compound & symmetry & system & method & calculated lowest direct band-gap energy E$_{dir}$ [eV] \\
\hline
SnGe$_3$S$_2$Se$_2$ & R3m & (11$\bar{2}$0)-oriented surface, 3.9 Å film & HSEsol & 1.667 \\